DFT results

- clean (110) surface of molybdenum, reaction SiMe3Cl → SiC3H9* + Cl* (SiMe3Cl = chlorotrimethylsilane), 1.12 nm² slab cell, gas phase at 10 Pa: transition-state theory on optB88-vdW//r2SCAN+rVV10 (remark: r2SCAN+rVV10 missed its lab check on sticking probabilities; with estimated vibrations) log10 of the net rate per site in s⁻¹, ignoring competing reactions (150 °C) 3.6, log10 of the net rate per site in s⁻¹, ignoring competing reactions (250 °C) 3.0, log10 of the net rate per site in s⁻¹, ignoring competing reactions (350 °C) 2.6, log10 of the net rate per site in s⁻¹, ignoring competing reactions (450 °C) 1.8
- OH-terminated amorphous SiO₂ (4.1 OH nm⁻²), reaction O-H* + Ru(EtCp)2 → O-Ru(EtCp)* + EtCpH (Ru(EtCp)2 = bis(ethylcyclopentadienyl)ruthenium) at a full inhibitor layer of butyl(dimethylamino)dimethylsilane (bound by SiMe2(nBu)(NMe2) + H* → SiC6H15* + C2H7N; 2.1 per nm²), less one molecule per cell,, 1.45 nm² slab cell, gas phase at 10 Pa: transition-state theory on HSE06-D3(BJ)//r2SCAN+rVV10 (remark: not checked against measurements; an unconfirmed saddle; one patch of a glass that a learned potential made; the separated products may be too high; the slab has a lower form; with estimated vibrations) log10 of the net rate per site in s⁻¹, ignoring competing reactions (150 °C) -20.2, log10 of the net rate per site in s⁻¹, ignoring competing reactions (250 °C) -16.1, log10 of the net rate per site in s⁻¹, ignoring competing reactions (350 °C) -13.3